DFT results

[r²SCAN] Ti5C3P2 (R-3m), neutral P-on-C antisite (site 2 of 2), 40-atom cell: mean outward NN displacement Δr around the defect = 0.130 Å, displacement d_max of the most displaced host atom = 0.140 Å
[r²SCAN] Al2BAs3 (I-4m2), neutral As-on-B antisite, 30-atom cell: mean outward NN displacement Δr around the defect = 0.429 Å, displacement d_max of the most displaced host atom = 0.437 Å
[r²SCAN] Sc₅Ga₂Te (Fmmm), neutral gallium-site vacancy (V_Ga), 32 atoms/cell: mean outward NN displacement Δr around the defect = 0.021 Å, displacement d_max of the most displaced host atom = 0.200 Å
[r²SCAN] In₅Al₂As₄Sb₃ (Cm), neutral arsenic on the antimony site (As_Sb) (next to 4 In), 28 atoms/cell: mean outward NN displacement Δr around the defect = -0.132 Å, displacement d_max of the most displaced host atom = 0.153 Å
[r²SCAN] Ba₂Cd₂Sb₃ (C2/m), neutral barium-site vacancy (V_Ba) (6-fold site), 28 atoms/cell: mean outward NN displacement Δr around the defect = -0.022 Å, displacement d_max of the most displaced host atom = 0.158 Å
[r²SCAN] AuCuAl (Ama2), neutral copper-site vacancy (V_Cu), 36 atoms/cell: mean outward NN displacement Δr around the defect = -0.036 Å, displacement d_max of the most displaced host atom = 0.123 Å
[r²SCAN] Ba₂LaRuO₆ (P1̄), neutral barium-site vacancy (V_Ba), 30 atoms/cell (remark: not the ground state): mean outward NN displacement Δr around the defect = 0.150 Å, displacement d_max of the most displaced host atom = 0.580 Å
[r²SCAN] Pd₃NiS₄ (P4₂/m), neutral nickel-site vacancy (V_Ni), 32 atoms/cell: mean outward NN displacement Δr around the defect = 0.030 Å, displacement d_max of the most displaced host atom = 0.048 Å
[PBEsol] FeCo4Ga3 (R-3m), neutral Fe vacancy, 32-atom cell: mean outward NN displacement Δr around the defect = 0.018 Å, displacement d_max of the most displaced host atom = 0.045 Å
[r²SCAN+rVV10] TiSn₂PtSe₈ (P2/m), neutral selenium-site vacancy (V_Se) (next to 1 Sn and 2 Ti), 24 atoms/cell: mean outward NN displacement Δr around the defect = 0.179 Å, displacement d_max of the most displaced host atom = 0.435 Å
[r²SCAN] Hf₆PdIn₂ (P6̄2m), neutral indium-site vacancy (V_In), 27 atoms/cell: mean outward NN displacement Δr around the defect = -0.137 Å, displacement d_max of the most displaced host atom = 0.422 Å
[r²SCAN] Zn₂CrAl₃O₈ (R3̄m), neutral aluminum-site vacancy (V_Al), 28 atoms/cell: mean outward NN displacement Δr around the defect = 0.203 Å, displacement d_max of the most displaced host atom = 0.290 Å
[r²SCAN] Zr2Ti3NbN6 (Pm), neutral Zr-on-Ti antisite (site 2 of 3), 24-atom cell: mean outward NN displacement Δr around the defect = 0.055 Å, displacement d_max of the most displaced host atom = 0.112 Å
[r²SCAN] Ag₂AuGaF₆ (C2/m), neutral fluorine-site vacancy (V_F) (2-fold site), 30 atoms/cell: mean outward NN displacement Δr around the defect = -0.069 Å, displacement d_max of the most displaced host atom = 0.324 Å
[r²SCAN] lithium orthotantalate (C2/m), neutral oxygen-site vacancy (V_O) (next to 5 Li and 1 Ta), 48 atoms/cell: mean outward NN displacement Δr around the defect = 0.316 Å, displacement d_max of the most displaced host atom = 0.379 Å
[r²SCAN] ScTiCu₄In₂ (P4/mmm), neutral scandium-site vacancy (V_Sc), 32 atoms/cell: mean outward NN displacement Δr around the defect = -0.035 Å, displacement d_max of the most displaced host atom = 0.044 Å